First-principles data

DFT-PBEsol run on Ca3PdAs4 (space group Immm), on the lattice of Sr3PdAs4 finished: calculated band gap = 0.00 eV
DFT-HSE06 run on InGa4PAs4 (space group R3m), ε_biax = +0.75% in the (0001) plane finished: strain normal to the (0001) plane = -0.333 %
GFN1-xTB (tight binding) run on In3AlP2As2 (space group P3m1), -4.5% uniaxial strain along [1-100] (remark: without LO-TO splitting) finished: highest zone-center phonon = 388 cm-1
DFT-r2SCAN run on SrAu4Sb (space group F-43m) finished: volume = 21.7 Å³/atom
DFT-r2SCAN run on TlCu3S2 (space group C2/m) finished: volume = 18.0 Å³/atom
LDA (VWN) run on Y2GaC (space group R-3m) finished: calculated band gap = 0.00 eV
HSE06+BSE run on La2Bi2O4SeS (space group Pm) finished: refractive index at 589 nm with excitons = 2.748
rev-vdW-DF2 run on BaYZn4 (space group Immm), in the CaYZn4 lattice finished: calculated band gap = 0.00 eV
DFT-HSE06 run on Nb2NiSi2 (space group P4/mbm) finished: bulk modulus = 207 GPa
DFT-HSE06 run on MgHg2Cd2S5 (space group Imm2), in the MgHg2Zn2S5 lattice finished: calculated smallest direct gap = 1.712 eV
DFT-PBEsol run on CaMg2NAs (space group P4/mmm) finished: volume = 16.9 Å³/atom
PET-OMat-S (machine-learned potential) run on Mg6Te5S (space group P31m) finished: volume = 32.3 Å³/atom
PET-MAD-S 1.6 (machine-learned potential) run on MgScPtRh (space group F-43m) finished: formation energy = -1.02 eV/atom
rMS-RPBEl run on VNb2CN2 (space group Amm2) finished: density of states within about 0.2 eV of the Fermi level = 0.502 states/eV per atom
MACE-MPA-0 (machine-learned potential) run on KHfO3 (space group C2/m) finished: formation energy = -2.71 eV/atom
PET-OMAD-S (machine-learned potential) run on NbAg4 (space group I4/m), ε_biax = -1% in the (001) plane finished: energy relative to the unstrained cell = 1.095 meV/atom, mean in-plane stress, positive in tension = -1.537 GPa
DFT-r2SCAN run on Ag2CdSnS2Se2 (space group Fmm2) finished: hole mass (harmonic mean over directions) = 0.182 m_e
DFT (LDA) run on In2GaSe3 (space group C2/m) finished: formation energy = -0.48 eV/atom
SevenNet-0 (machine-learned potential) run on ordered NbW0.5Mo0.5 (space group Fm-3m) finished: formation energy = -0.19 eV/atom
DFT-HSE06 run on Ti2Ru3AgAl2 (space group P4/mmm) finished: formation energy = -0.81 eV/atom
SevenNet-0 (machine-learned potential) run on ordered Ta0.75Nb0.25N (space group Pmm2) finished: formation energy = -1.02 eV/atom
DFT-r2SCAN run on W4GaGeC2 (space group P-6m2) finished: formation energy = 0.13 eV/atom
DFT-PBEsol run on CsK3S2 (space group P-4m2) finished: long-wavelength refractive index (mean over directions) = 1.822, birefringence (extraordinary less ordinary index) = 0.004
DFT-PBEsol run on AuGaTe2 (space group I-42d), +2.4% uniaxial strain along [110] finished: mean transverse strain = -0.796 %